Computed values

[SCAN+rVV10] NiCuAl4 (space group P3m1) (remark: doubtful: it includes the strain energy of another functional's geometry): formation energy = -0.22 eV per atom
[rev-vdW-DF2] ZrWSnS6 (space group P3m1): formation energy = -0.89 eV per atom
[PBEsol] CaNi2AlSi (space group I-4m2): formation energy = -0.49 eV per atom
[rev-vdW-DF2] ZrP2O6Cl2 (space group P-3m1): formation energy = -2.42 eV per atom